## VNi2Al (space group P4/mmm)
DFT (r2SCAN) results
remark: without LO-TO splitting
highest optical phonon frequency at Γ: 340 cm-1

## Lu2W2C3 (space group C2/m)
SevenNet-l3i5 (machine-learned potential) results
remark: without LO-TO splitting
highest optical phonon frequency at Γ: 734 cm-1

## Au7Cu intermetallic (space group Cmmm, #65)
PET-MAD-S 1.6 (machine-learned potential) results
remark: doubtful: it relaxed to a cell whose proportions differ from the given one's by over 8%; without LO-TO splitting
highest optical phonon frequency at Γ: 149 cm-1

## ZnCd4SeTe4 (space group Cm, #8)
PET-MAD-S 1.6 (machine-learned potential) results
remark: without LO-TO splitting
highest optical phonon frequency at Γ: 198 cm-1

## aluminum indium gallium nitride (Al4InGaN2) (space group P-6m2, #187)
DFT-PBEsol results
remark: without LO-TO splitting
highest optical phonon frequency at Γ: 487 cm-1

## Sc2TeS (space group P4/mmm, #123)
DFT-PBEsol results
remark: without LO-TO splitting
highest optical phonon frequency at Γ: 293 cm-1

## CdAgCuSiSe2Te2 (space group P1, #1)
PET-MAD-S 1.6 (machine-learned potential) results
remark: without LO-TO splitting
highest optical phonon frequency at Γ: 375 cm-1

## magnesium mercury beryllium sulfide (MgHgBeS3) (space group P3m1, #156)
PET-OMAD-S+D3(BJ) (machine-learned potential) results
remark: without LO-TO splitting
highest optical phonon frequency at Γ: 614 cm-1

## titanium vanadium chromium nitride (Ti3VCr2N2) (space group P-3m1, #164)
PET-OMat-S (machine-learned potential) results
remark: without LO-TO splitting
highest optical phonon frequency at Γ: 610 cm-1

## CuLiPb2S2F2 (space group P-4m2, #115)
SevenNet-0 (machine-learned potential) results
remark: without LO-TO splitting
highest optical phonon frequency at Γ: 367 cm-1

## W2Ru5Cu intermetallic (space group Amm2, #38)
hybrid DFT (HSE06) results
remark: without LO-TO splitting
highest optical phonon frequency at Γ: 262 cm-1

## Zn7CdS7Se (space group P3m1, #156)
Stillinger-Weber (force field) results
remark: without LO-TO splitting
highest optical phonon frequency at Γ: 465 cm-1

## NaPuCO5 (space group P63/mmc)
DFT (r2SCAN) results
remark: doubtful; without LO-TO splitting
highest optical phonon frequency at Γ: 1475 cm-1

## Zn3Cd2STe4 (space group R3m, #160)
DFT-PBEsol results
remark: without LO-TO splitting
highest optical phonon frequency at Γ: 304 cm-1

## BaTeH6 (space group C2, #5)
WC results
remark: without LO-TO splitting
highest optical phonon frequency at Γ: 1633 cm-1

## LiLuPdGe (space group F-43m)
optB86b-vdW results
remark: without LO-TO splitting
highest optical phonon frequency at Γ: 350 cm-1

## MgNa2Br2Cl2 (space group I4/mmm, #139)
PET-MAD-S 1.6 (machine-learned potential) results
remark: without LO-TO splitting
highest optical phonon frequency at Γ: 332 cm-1

## Cs2TeCl4I2 (space group I4/m, #87)
DFT (r2SCAN) results
remark: without LO-TO splitting
highest optical phonon frequency at Γ: 262 cm-1

## Nb3Fe2Ni intermetallic (space group I4/mmm, #139)
SevenNet-l3i5 (machine-learned potential) results
remark: without LO-TO splitting
highest optical phonon frequency at Γ: 207 cm-1

## zirconium titanium silicide (Zr2Ti3Si4) (space group P2_1/c, #14)
PET-OMAD-S (machine-learned potential) results
remark: without LO-TO splitting
highest optical phonon frequency at Γ: 447 cm-1

## ZrTi3Pt4In2Sb2 (space group C2)
PET-OMat-S (machine-learned potential) results
remark: without LO-TO splitting
highest optical phonon frequency at Γ: 249 cm-1

## CoPd3GeSi3 (space group Pm)
PET-OMat-S (machine-learned potential) results
remark: without LO-TO splitting
highest optical phonon frequency at Γ: 387 cm-1

## potassium lanthanum zirconium oxide (KLaZr2O6) (space group P4/mmm, #123)
MACE-MPA-0 (machine-learned potential) results
remark: without LO-TO splitting
highest optical phonon frequency at Γ: 761 cm-1

## LuV2 intermetallic (space group P6/mmm, #191)
MACE-MPA-0 (machine-learned potential) results
remark: doubtful: it relaxed to a cell whose proportions differ from the given one's by over 8%; without LO-TO splitting
highest optical phonon frequency at Γ: 118 cm-1

## Ru3Co4Ag intermetallic (space group Cm, #8)
PET-OMat-S (machine-learned potential) results
remark: without LO-TO splitting
highest optical phonon frequency at Γ: 288 cm-1

## lead lanthanum tantalum oxide (Pb2LaTaO6) (space group R-3, #148)
DFT-PBEsol results
remark: without LO-TO splitting
highest optical phonon frequency at Γ: 753 cm-1

## W3GaC2 (space group P63/mmc)
SevenNet-0 (machine-learned potential) results
remark: doubtful: it relaxed to a cell whose proportions differ from the given one's by over 8%; without LO-TO splitting
highest optical phonon frequency at Γ: 568 cm-1

## tantalum niobium vanadium carbide (TaNbV2C3) (space group R3m, #160)
MACE-MPA-0 (machine-learned potential) results
remark: without LO-TO splitting
highest optical phonon frequency at Γ: 613 cm-1

## Mn2Mo2Cr3Ru (space group Pmmm)
MACE-MPA-0 (machine-learned potential) results
remark: without LO-TO splitting
highest optical phonon frequency at Γ: 252 cm-1

## MgCl2, sheet, +0.5% biaxial strain in its plane
DFT (LDA) results
remark: without LO-TO splitting
highest optical phonon frequency at Γ: 403 cm-1

## zirconium platinum ruthenium silicide (Zr2PtRu3Si4) (space group P-4m2, #115)
DFT-PBEsol results
remark: without LO-TO splitting
highest optical phonon frequency at Γ: 498 cm-1

## magnesium molybdenum oxide (MgMoO4) (space group C2/c, #15)
rVV10 results
remark: without LO-TO splitting
highest optical phonon frequency at Γ: 887 cm-1